DFT results

| formula | symmetry | system | method | lowest ω_opt(Γ) (< 0 if imaginary) [cm-1] |
|---|---|---|---|---|
| Sn4AsSbBr2 | P2/m | lattice fixed to that of Pb4AsSbBr2 | PET-OMat-S (machine-learned potential) | -39.59 |